Formula	System	Method	Remark	Result
Sn-doped GaN (P63mc, 2.78% of Ga sites substituted, 1.2×10²¹ cm⁻³)	periodic dopants in the neutral charge state, lattice vectors of the r2SCAN-relaxed undoped host, spin-orbit effects omitted	r2SCAN meta-GGA	not checked against measurements	ΔEV on doping (host-core aligned) -0.043 eV; spectral weight retained by the valence band edge 98 %; Sn-projected weight of the valence-band edge 0.3 %; CBM shift upon doping, with host-core alignment -0.165 eV; CBM spectral weight 97 %; projection of the CBM state onto Sn 3.5 %
heavily Te-doped 4H-SiC (P6_3mc) with 6.25% substitution on the Si sublattice (3.0×10²¹ cm⁻³)	ordered array of neutral impurities on quasi-cubic (k) sites, 4 nearest-neighbor C, pure host's r2SCAN lattice, local symmetry C1h, spin-orbit coupling neglected	r2SCAN meta-GGA	not checked against measurements; its carriers are neither clearly free nor bound	ΔEV on doping (host-core aligned) -0.134 eV; spectral weight retained by the valence band edge 91 %; Te-projected weight of the valence-band edge 2.3 %
bulk SnO₂ (P42/mnm) in which Pb substitutes for 6.25 mol% of the Sn (dopant density 1.7×10²¹ cm⁻³)	periodic dopants in the neutral charge state, lattice vectors of the r2SCAN-relaxed undoped host, spin-orbit effects omitted	r2SCAN meta-GGA	not checked against measurements	ΔEV on doping (host-core aligned) -0.019 eV; spectral weight retained by the valence band edge 99 %; Pb-projected weight of the valence-band edge 0.0 %; CBM shift upon doping, with host-core alignment -0.179 eV; CBM spectral weight 95 %; projection of the CBM state onto Pb 10 %
Ge-doped ZnO (P63mc, 2.78% of Zn sites substituted, 1.2×10²¹ cm⁻³)	periodic dopants in the neutral charge state, lattice vectors of the r2SCAN-relaxed undoped host, spin-orbit effects omitted	HSE06 on r²SCAN geometries	not checked against measurements	ΔEV on doping (host-core aligned) -0.038 eV; spectral weight retained by the valence band edge 88 %; Ge-projected weight of the valence-band edge 0.0 %; CBM shift upon doping, with host-core alignment -0.401 eV; CBM spectral weight 95 %; projection of the CBM state onto Ge 4.1 %
F-substituted ZnO (P63mc, O-site dopant fraction 2.08%, dopant density 8.8×10²⁰ cm⁻³)	periodic dopants in the neutral charge state, lattice vectors of the r2SCAN-relaxed undoped host, spin-orbit effects omitted	TASK on r²SCAN geometries	not checked against measurements	ΔEV on doping (host-core aligned) -0.018 eV; spectral weight retained by the valence band edge 94 %; F-projected weight of the valence-band edge 0.1 %; CBM shift upon doping, with host-core alignment -0.085 eV; CBM spectral weight 99 %; projection of the CBM state onto F 0.5 %
InGaZnO4 (R3m) with Hf on 4% of the Ga sites (4.9×10²⁰ cm⁻³)	crystal with Ga and Zn in separate layers, periodic array of neutral dopants, at the undoped r2SCAN lattice, no spin-orbit coupling	TASK on r²SCAN geometries	not checked against measurements	ΔEV on doping (host-core aligned) -0.020 eV; spectral weight retained by the valence band edge 97 %; Hf-projected weight of the valence-band edge 0.0 %; CBM shift upon doping, with host-core alignment -0.005 eV; CBM spectral weight 99 %; projection of the CBM state onto Hf 0.4 %
β-Ga₂O₃ (C2/m) with 4.17% Hf occupancy of the Ga sublattice (N_Hf = 1.6×10²¹ cm⁻³)	neutral dopant in a periodic supercell, site coordinated by 6 O, undoped r2SCAN lattice parameters, Cs site symmetry, without SOC	r2SCAN meta-GGA	not checked against measurements	ΔEV on doping (host-core aligned) -0.066 eV; spectral weight retained by the valence band edge 94 %; Hf-projected weight of the valence-band edge 0.0 %; CBM shift upon doping, with host-core alignment 0.044 eV; CBM spectral weight 97 %; projection of the CBM state onto Hf 1.1 %
crystalline germanium (Fd-3m) with 2.0×10²⁰ cm⁻³ of antimony impurities occupying 0.463% of the lattice sites	regularly spaced neutral dopants, constrained to the pristine r2SCAN cell, no SO coupling, CBM assigned to the L point	LAK on r²SCAN geometries	not checked against measurements	ΔEV on doping (host-core aligned) -0.016 eV; spectral weight retained by the valence band edge 100 %; Sb-projected weight of the valence-band edge 0.6 %; CBM shift upon doping, with host-core alignment -0.023 eV; CBM spectral weight 100 %; projection of the CBM state onto Sb 1.1 %
Si (Fd-3m) with In on 3.12% of the Si sites (1.5×10²¹ cm⁻³)	periodic array of neutral dopants, at the undoped r2SCAN lattice, no spin-orbit coupling	TASK on r²SCAN geometries	not checked against measurements	ΔEV on doping (host-core aligned) 0.328 eV; spectral weight retained by the valence band edge 83 %; In-projected weight of the valence-band edge 11 %; CBM shift upon doping, with host-core alignment 0.113 eV; CBM spectral weight 96 %; projection of the CBM state onto In 3.3 %
Sn-doped ZnO (P63mc, 6.25% of Zn sites substituted, 2.6×10²¹ cm⁻³)	periodic dopants in the neutral charge state, lattice vectors of the r2SCAN-relaxed undoped host, spin-orbit effects omitted	HSE06 on r²SCAN geometries	not checked against measurements	ΔEV on doping (host-core aligned) 0.052 eV; spectral weight retained by the valence band edge 76 %; Sn-projected weight of the valence-band edge 0.1 %
SnO₂ (P42/mnm) doped on the O site at an atomic ratio Cl/(Cl + O) = 1.56% (8.6×10²⁰ cm⁻³)	ordered neutral dopants, lattice constants fixed at pristine r2SCAN values, dopant site symmetry mm2, SOC neglected	HSE06 on r²SCAN geometries	not checked against measurements; another form is close in energy, and other methods may prefer it	ΔEV on doping (host-core aligned) -0.018 eV; spectral weight retained by the valence band edge 96 %; Cl-projected weight of the valence-band edge 0.8 %; CBM shift upon doping, with host-core alignment -0.102 eV; CBM spectral weight 99 %; projection of the CBM state onto Cl 0.8 %
bulk SnO₂ (P42/mnm) in which Pb substitutes for 4.17 mol% of the Sn (dopant density 1.1×10²¹ cm⁻³)	periodic dopants in the neutral charge state, lattice vectors of the r2SCAN-relaxed undoped host, spin-orbit effects omitted	r2SCAN meta-GGA	not checked against measurements	ΔEV on doping (host-core aligned) -0.012 eV; spectral weight retained by the valence band edge 100 %; Pb-projected weight of the valence-band edge 0.0 %; CBM shift upon doping, with host-core alignment -0.126 eV; CBM spectral weight 96 %; projection of the CBM state onto Pb 7.4 %
heavily Sb-doped 4H-SiC (P6_3mc) with 6.25% substitution on the Si sublattice (3.0×10²¹ cm⁻³)	ordered neutral k-site dopants, 4 C neighbors, undoped-host lattice (r2SCAN), site sym. 3m, w/o SOC	TASK on r²SCAN geometries	not checked against measurements; another form is close in energy, and other methods may prefer it	ΔEV on doping (host-core aligned) -0.104 eV; spectral weight retained by the valence band edge 96 %; Sb-projected weight of the valence-band edge 2.8 %; CBM shift upon doping, with host-core alignment -0.269 eV; CBM spectral weight 97 %; projection of the CBM state onto Sb 18 %
Al-doped ZnO (P63mc, 6.25% of Zn sites substituted, 2.6×10²¹ cm⁻³)	periodic dopants in the neutral charge state, lattice vectors of the r2SCAN-relaxed undoped host, spin-orbit effects omitted	LAK on r²SCAN geometries	not checked against measurements	ΔEV on doping (host-core aligned) -0.040 eV; spectral weight retained by the valence band edge 75 %; Al-projected weight of the valence-band edge 0.1 %; CBM shift upon doping, with host-core alignment -0.106 eV; CBM spectral weight 99 %; projection of the CBM state onto Al 2.5 %
hexagonal SiC (4H, P6₃mc) containing 3.8×10²⁰ Ga atoms/cm³ in place of 0.781% of the Si atoms	periodic supercell, dopant charge state q = 0, h site next to 4 C, undoped r2SCAN cell parameters, site point group 3m, SOC not included	TASK on r²SCAN geometries	not checked against measurements; another form is close in energy, and other methods may prefer it	ΔEV on doping (host-core aligned) 0.086 eV; spectral weight retained by the valence band edge 74 %; Ga-projected weight of the valence-band edge 3.4 %; CBM shift upon doping, with host-core alignment 0.024 eV; CBM spectral weight 99 %; projection of the CBM state onto Ga 0.3 %
crystalline silicon (Fd-3m) with 7.7×10²⁰ cm⁻³ of antimony impurities occupying 1.56% of the lattice sites	periodic dopants in the neutral charge state, lattice vectors of the r2SCAN-relaxed undoped host, spin-orbit effects omitted	r2SCAN meta-GGA	not checked against measurements	ΔEV on doping (host-core aligned) -0.042 eV; spectral weight retained by the valence band edge 99 %; Sb-projected weight of the valence-band edge 3.1 %; CBM shift upon doping, with host-core alignment -0.060 eV; CBM spectral weight 98 %; projection of the CBM state onto Sb 4.8 %